DFT results

Task: estimate the PBE+U result for orthorhombic EuSmCo10 (Pmmm).
Answer: a 3.923 Å, lattice parameter b 5.013 Å and length of lattice vector c 8.691 Å

Task: estimate the r2SCAN result for trigonal GaB2As3 (P3m1).
Answer: volume per atom 16.5 Å³ per atom

Task: estimate the PET-OMat-S (machine-learned potential) result for hexagonal niobium diboride (uniaxial [1-100] strain of +0.5%).
Answer: E_strain 0.329 meV per atom and uniaxial stress σ (positive in tension) 2.341 GPa

Task: estimate the PBEsol result for LiBeP (P4/nmm).
Answer: computed E_g^dir 1.518 eV

Task: estimate the LAK result for cubic Ba2CoMoO6 (Fm-3m).
Answer: magnetic moment per atom 0.30 μ_B/atom

Task: estimate the MACE-MPA-0 (machine-learned potential) result for SiGe2C (R3m).
Answer: volume per atom 16.0 Å³ per atom

Q: What does PBEsol give for tetragonal rutile tin dioxide (-1% isotropic strain within the (001) plane)?
A: The E_strain is 2.494 meV per atom and the half-trace of the in-plane stress tensor (compression negative) is -2.974 GPa.

Task: estimate the PBEsol result for rhombohedral SnGeTe2 (R-3m) (uniaxial [11-20] strain of +1%).
Answer: volume per atom 28.5 Å³ per atom

Task: estimate the r2SCAN+rVV10 result for α-germanium monosulfide (+3.6% isotropic strain within the (100) plane).
Answer: lowest zone-centre optic mode frequency (negative when imaginary) 46.55 1/cm

Task: estimate the PBE result for orthorhombic Zr3Ta3Ga4 (Amm2) (-0.8% isotropic strain within the (001) plane).
Answer: maximum distance from Ga to its first-shell neighbors 2.895 Å and out-of-plane strain normal to (001) 0.553 %

In the lab, BaTiO3 (tetragonal perovskite) shows a band gap of 3.2 eV (approximate value).
Q: What does HSEsol give for rhombohedral BTO (R3m)?
A: The computed bandgap energy is 4.04 eV.

Q: What does PBE give for orthorhombic CuInSSe (I2_12_12_1)?
A: The E_f is -0.46 eV atom⁻¹.

Task: estimate the HSEsol result for monoclinic HfZrTi2O8 (C2/m).
Answer: computed E_g^dir 3.954 eV

Q: What does r2SCAN give for orthorhombic GeSi2O6 (C222) (+3.6% isotropic strain within the (100) plane)?
A: The conduction-band effective mass is 0.52 m_0.

Task: estimate the MACE-MPA-0 (machine-learned potential) result for orthorhombic Sn3Hf3N8 (Imm2).
Answer: G_H 72.52 GPa, polycrystalline Young's modulus (Hill) 189.5 GPa, Hill-averaged Poisson ratio 0.307, longitudinal wave speed c_L in a polycrystal 5.402 km/s, aggregate shear-wave velocity V_S 2.852 km/s and Debye temperature from elastic constants 400.1 K

Task: estimate the MACE-MPA-0 (machine-learned potential) result for SnSi3CGe3 (Cm).
Answer: volume per atom 19.7 Å³ per atom

Task: estimate the PBEsol result for LaYAl2O6 (I-42m) (-3.6% biaxial strain in the (001) plane).
Answer: computed E_g^dir 3.186 eV

Task: estimate the r2SCAN result for orthorhombic TaNb2P3 (Immm).
Answer: volume per atom 16.3 Å³ per atom

Q: What does r2SCAN+rVV10 give for rhombohedral CuGaSTe (R3m)?
A: The computed bandgap energy is 0.24 eV.

Task: estimate the GFN1-xTB (tight binding) result for orthorhombic Ga2In3BN6 (Amm2) (remark: without LO-TO splitting).
Answer: highest phonon wavenumber at q = 0 (without LO–TO splitting) 1194 1/cm

Q: What does PBEsol give for monoclinic SiGe2P4 (P2_1/m)?
A: The volume per atom is 22.4 Å³ per atom.

Task: estimate the rigid-ion Morse (force field) result for Ba2ZrTiO6 (P4/mmm) (+3% uniaxial strain along [110]).
Answer: E_strain 7.047 meV per atom and uniaxial stress σ (positive in tension) 5.217 GPa

Q: What does RPBE give for orthorhombic TaNb2WO8 (Cmm2) (remark: doubtful: it includes the strain energy of another functional's geometry)?
A: The E_f is -2.31 eV atom⁻¹.

Task: estimate the PBE result for orthorhombic Ga2PAs (Pmc2_1).
Answer: maximum distance from Ga to its first-shell neighbors 2.486 Å